Calculated properties

When perovskite BaTiO3:Sc,F (1 Sc_Ti + 1 F_O per 8 f.u.) (lowest arrangement found, stress-free, space group Cm) is calculated with r2SCAN+rVV10 (remark: not checked against measurements), the effective coordination number of Ti is 5, the maximum Ti displacement from the ideal position is 0.22 Å, the ⟨Sc–X⟩ bond length is 2.081 Å, the shortest Sc bond length is 2.044 Å, the effective coordination number of Sc is 6 and the maximum Sc displacement from the ideal position is 0.05 Å.
We ran transition-state theory on HSE06//r2SCAN+rVV10 with r2SCAN+rVV10's prefactor on a single Ti adatom on monolayer MoTe2 (remark: the same calculation in r2SCAN+rVV10 missed its lab check on barriers) and found that its rate constant k_hop(25 °C) per path, easiest direction is 580000 s⁻¹, its rate constant k_hop(100 °C) per path, easiest direction is 1.5e+07 s⁻¹, its rate constant k_hop(250 °C) per path, easiest direction is 5.8e+08 s⁻¹ and its rate constant k_hop(400 °C) per path, easiest direction is 4.5e+09 s⁻¹.
When the gas-phase ligand-exchange reaction YCl3 + SiH2Cl2 → YHCl2 + SiHCl3 is calculated with PBE0-D3(BJ)//ωB97X-D3(BJ) (remark: not checked against measurements), the ΔHr(T = 298 K) is 138.0 kJ mol⁻¹.
We ran GGA-PBEsol on the band of the antisymmetric Mo-Cl stretch of Cl bonded to Mo (one mode per cell) at the reacting site before the step O-MoCl4* + BEt3 → O-MoEtCl3* + BEt2Cl (earlier: MoCl5 binds at O-H and loses Cl as HCl) on (101)-oriented alpha-cristobalite SiO2 with 4.9 Q3 Si-OH surface sites per nm² (1.6 nm² cell) (remark: such values missed their lab check in r2SCAN+rVV10; less sure, as it couples to atoms that were held) and found that its ω_harm is 434 cm⁻¹.
When a single Rh adatom at an A step (with a square microfacet) of Ag(111) is calculated with RPBE (remark: the same calculation in r2SCAN+rVV10 missed its lab check on metal adatoms; the adatom is metastable, as it's lower once it enters or rearranges the surface), the E_ads(step foot) relative to the gas-phase atom (negative = exothermic) is -3.170 eV.
We ran r2SCAN-D4/SMD//B3LYP-D4 on the reaction in which OH⁻ cleaves the B–O bond of the borosilicate glass model fragment B(OH)2-OSi(OH)3 in an aqueous medium (6 further explicit waters, etchant at 1 mol/L, associative path) (remark: this method missed its lab check) and found that its ΔG‡ at 25 °C (maximum rise in G from the reactants or any prior minimum) is 37.9 kJ mol⁻¹ and its log10 of the reaction rate per bond in 1/s from the Eyring equation at 25 °C with 1 M etchant is 6.2.
When Al(C2H5)2 adspecies on the Al termination of NiAl(100) is calculated with RPBE//rev-vdW-DF2 (remark: the same calculation in rev-vdW-DF2 missed its lab check), the reaction energy of formation from solid aluminum, gaseous CH4 and gaseous H2 is 2.52 eV.
When a Ni substitutional on B (Ni_B) in cubic BAs in No. 216 (in its lowest form at each charge) is calculated with DD-r2SCAN (remark: not checked against measurements), the relaxation volume of the defect with charge -2, electron chemical potential at the VBM is 10.3 Å3, the relaxation volume for q = -2, EF at the CBM is 12.3 Å3, the dΔE_f/dε for (001) in-plane biaxial strain (positive in tension), q = -2, εF = 0 at the VBM is -143 meV/%, the dE_f/dε for uniaxial stress ∥ [110] (ε > 0 in tension, q = -2, EF = E_VBM, min. over orientations) is -94 meV/% and the formation energy change per unit tensile strain under [110] uniaxial stress, highest value over orientations, q = -2, EF at the valence band maximum is -46 meV/%.
We ran PBEsol on r2SCAN geometries on the recoil ejection of As from the surface of bare In0.5Ga0.5As(110) (kick 25° from the outward normal at a random open azimuth to the As atom, which has 2 As-In and 1 As-Ga bonds to the surface and is outermost, 1.46 nm² cell at 0 K) (remark: not checked against measurements) and found that its frozen-geometry removal energy E_rem of neutral As is 5.47 eV.
When heavily zinc-doped 3C-SiC (F-43m, doping concentration 3.0×10²¹ cm⁻³, 6.25% Si-site substitution) (periodic array of neutral dopants, at the undoped r2SCAN lattice, no spin-orbit coupling) is calculated with HSE06 on r2SCAN geometries (remark: not checked against measurements; its carriers are neither clearly free nor bound), the ΔEC on doping (host-core aligned) is 0.295 eV, the spectral weight retained by the conduction band edge is 93 % and the Zn-projected weight of the conduction-band edge is 4.5 %.
When Al(CH3)2Cl* → Al(CH3)2* + Cl* on Al/Sc-terminated Al3Sc(111) with 2.5 Me-amd per nm² (2.03 nm² cell, Me-amd: N,N'-dimethylacetamidinate) is calculated with rev-vdW-DF2 (remark: this method missed its lab check on clean surfaces' barriers), the activation energy (Ea) relative to the adsorbed reactant state is 0.29 eV and the ETS relative to the gas-phase reactant is -0.91 eV.
When an O atom (bonded to 2 In and 1 Ga; 2.80 Å from the defect) at an O vacancy with one H 2.9 Å away (charge -1; as H on metal; the missing O was bonded to 2 In, 1 Ga and 1 Zn; the metals nearest to the vacant site are Ga at 1.4 Å, In at 2.0 Å, In at 2.2 Å, Zn at 2.4 Å and Ga at 3.2 Å) in amorphous In-Ga-Zn-O (In:Ga:Zn = 3:1:1) is calculated with LAK on r2SCAN geometries (remark: such values missed their lab check; a learned potential made the glass; the structure isn't a minimum in HSE06; it may ionize in a larger cell; metals trap two of the electrons, and in HSE06 such forms are almost never as stable as charge +1), the electric quadrupole coupling constant C_Q of the O-17 nucleus is 4.82 MHz.
We ran rev-vdW-DF2 on the reaction Ru(chd)(CO)3* → Ru(CO)3* + chd* on Ru(10-15) precovered with 5.9 O per nm² (1.69 nm² cell, chd: 1,3-cyclohexadiene) (remark: this method missed its lab check on clean surfaces' barriers; the barrier may be far too high, as the path may not begin at the reactant's lowest pose; the layer rearranges into a higher form than its reference, and a lower one may exist; the search may have missed a lower arrangement of the layer; the clean surface was searched harder than the layer; DFT didn't follow the whole path; it binds differently on the clean surface; the clean surface's value is doubtful) and found that its transition-state destabilisation relative to the clean surface, both energies referenced to the gas (positive = less stable) is 2.25 eV.
When a complex of one sulfur vacancy and 2 hydrogen atoms near the interface of amorphous HfO2 on single-layer WS2 (1.5 Å into the monolayer WS2 from interface 1) is calculated with TASK (remark: one site in one model; one charge is only metastable; the same calculation in HSE06 missed its lab check), the thermodynamic charge transition level ε(-1/-2) relative to the valence band maximum of monolayer WS2 is 2.29 eV.
We ran DD-r2SCAN on the complex formed by a Ca substitutional on Ga and H in an interstitial position (Ca_Ga–H_i) in monoclinic Ga2O3 (on the Ga site with 6 O neighbours at a mean 2.00 Å, net spin 1 μB at charge +1 and 0 μB at charge 0) (remark: such values missed their lab check) and found that its vertical optical emission energy, conduction band to defect, charge +1 before capture is 2.82 eV and its Franck-Condon photoionization energy for electron release from charge 0 is 5.49 eV.
When Sc,H-codoped t-ZrO2 (P42/nmc) with 3.12% Sc on the cation sublattice and 1.56% H on the anion sublattice (stress-free, one quasi-random Zr31ScO63H cell) is calculated with DFT-LDA (remark: the same calculation in r2SCAN+rVV10 missed its lab check), the ΔE vs. Pca2_1 is 9.8 meV per formula unit.
When N on O's site near the interface of amorphous SiO2 on amorphous InGaZnO4 (1.3 Å into the amorphous InGaZnO4 from interface 1, at a site bonded to 1 Ga + 2 In) is calculated with HSE (remark: one site in one model; includes a wider rearrangement of the stack; a lower state of another sort isn't counted; not converged with the cell's size; an unsure charge correction; this method missed its lab check), the U_eff (q = +4) is 0.68 eV.
We ran CCSD(T)//ωB97X-D3(BJ) on the gas-phase reaction e + Ni(C2H4)(CO)2 → C2H4⁺ + Ni(CO)2 + 2e (remark: not checked against measurements; some of this molecule's thresholds have a large triples correction) and found that its 0 K thermochemical limit for the reaction is 11.96 eV.
We ran r²SCAN on PdSi in No. 62 (MnP-type structure, axes b < a < c, in shear on (001) along [010], other stresses relaxed) (remark: the structure may change to another form before the highest stress) and found that its separation of the neighboring palladium atoms pulled apart most when sheared to 11.4% strain is 3.162 Å, its separation of the neighboring palladium atoms pulled apart most when sheared to 12.2% strain is 3.210 Å and its separation of the neighboring palladium atoms pulled apart most when sheared to 14% strain is 3.289 Å.
When an O atom (bonded to 3 In; 1.54 Å from the defect) at an O vacancy (charge +2; the missing O was bonded to 3 In; nearest metals In at 1.8 Å, In at 2.1 Å, In at 2.5 Å, In at 3.3 Å and Ga at 3.3 Å) in amorphous In-Ga oxide (In:Ga = 2:1) is calculated with LAK on r2SCAN geometries (remark: such values missed their lab check; a learned potential made the glass; includes a lasting rearrangement of the glass), the electric quadrupole coupling constant C_Q of the O-17 nucleus is 4.53 MHz.
When an O atom (bonded to 2 In and 2 Zn; 3.63 Å from the defect) at interstitial H (charge +1; as a hydroxyl; nearest metals Zn at 2.5 Å, Zn at 2.5 Å, Zn at 2.6 Å, In at 2.7 Å and In at 3.2 Å) in amorphous In-Ga-Zn-O (In:Ga:Zn = 2:1:3) is calculated with LAK on r2SCAN geometries (remark: such values missed their lab check; a learned potential made the glass; includes a lasting rearrangement of the glass), the electric quadrupole coupling constant C_Q of the O-17 nucleus is -2.95 MHz.
We ran ωB97M-V/C-PCM//B3LYP-D4 on the oxidative attack of aqueous H2O2, together with NH3, on the Ge–Si bond of the SiGe model cluster GeH(SiH3)2-SiH3 (3 further explicit waters, etchant at 1 mol/L, its parts already together, multistep oxidation) (remark: this method missed its lab check; ωB97M-V's barriers for Ge and SiGe are far above those from measured etch rates) and found that its ΔG‡ at 25 °C (maximum rise in G from the reactants or any prior minimum) is 83.0 kJ mol⁻¹ and its log₁₀(k_TST/s⁻¹) per bond (25 °C, [preassociated etchant] = 1 M) is -1.8.
We ran harmonic transition-state theory on rev-vdW-DF2 on the reaction Ir(cod)(Cp)* → Ir(cyclo[CCH2CH2CHCHCH2CH2CH])(Cp)* + H* on Ir(211) precovered with 7.7 O per nm² (1.82 nm² cell, cod: 1,5-cyclooctadiene) (remark: this method missed its lab check on clean surfaces' barriers; the barrier may be too high, as the path starts above the reactants' lowest state; the barrier may be too low, as DFT didn't follow the whole path; DFT didn't follow the whole path; may be too fast, as any rise to the separated fragments isn't counted) and found that its log10 of the rate constant of the forward reaction in s⁻¹ at 200 °C is -2.0, its log10 of the rate constant of the forward reaction in s⁻¹ at 300 °C is 0.6 and its log10 of the rate constant of the forward reaction in s⁻¹ at 400 °C is 2.4.
We ran HSE06 on r2SCAN geometries on an In atom (bonded to 6 O at 2.12 to 2.34 Å) in amorphous In-Ga-Zn-O (In:Ga:Zn = 2:1:1) (defect-free, quenched sample 8) (remark: such values missed their lab check, which had only other elements; a learned potential made the glass) and found that its C_Q (e²qQ/h) of ¹¹⁵In is 213 MHz.